{"compound": "MgTa2O6(100) (P42/mnm) with an Ag3Sn(001) (Pmmn) overlayer", "method": "r2SCAN+rVV10 with HSE06 band edges", "remark": "this method failed a lab check: a barrier's change between two metals on one substrate", "electron Schottky barrier [eV]": 0.261, "hole Schottky barrier [eV]": 4.18}
{"compound": "Sr2SnS4(010) (Ama2) with a Pd(111) (Fm-3m) overlayer", "method": "r2SCAN+rVV10 with HSE06 band edges", "remark": "this method failed a lab check: a barrier's change between two metals on one substrate", "electron Schottky barrier [eV]": 1.28, "hole Schottky barrier [eV]": 2.31}
{"compound": "Ca3V2O8(201) (C2/m)/CuGaSe2(103) (I-42d) interface", "method": "r2SCAN+rVV10", "work per unit area to separate the interface into two free surfaces [J/m^2]": 0.943, "shortest interatomic distance across the interface [angstrom]": 1.93, "interface dipole Δ [eV]": -1.78}
{"compound": "F-43m AlSb(111)B on P-3c1 Mg4Nb2O9(0001)", "method": "r2SCAN+rVV10 with HSE06 band edges", "VBO (film relative to the substrate) [eV]": 4.12, "CBO (film relative to the substrate) [eV]": 0.430}
{"compound": "SiC2N4(100) (Pn-3m)/KBr(100) (Fm-3m) interface", "method": "r2SCAN+rVV10", "work per unit area to separate the interface into two free surfaces [J/m^2]": 0.539, "shortest interatomic distance across the interface [angstrom]": 2.32, "interface dipole Δ [eV]": 2.21}
{"compound": "BN on In2Se3-tet", "method": "r2SCAN+rVV10 with HSE06 band edges", "CBO (top layer relative to the bottom layer) [eV]": 2.95}
{"compound": "Sr deposited on InGaAs2(110)", "method": "r2SCAN with HSE06 band edges", "remark": "this method failed a lab check: a barrier's change between two contacts on one III–V crystal; this method failed a lab check: a barrier's change between two nitrides or other such compounds on Si or Ge", "electron Schottky barrier [eV]": -0.223, "hole Schottky barrier [eV]": 0.742}
{"compound": "Cu(110) (Fm-3m)/Sr2Nb2O7(010) (Cmc21) interface", "method": "r2SCAN+rVV10", "shortest interatomic distance across the interface [angstrom]": 1.99, "interface dipole Δ [eV]": 0.775}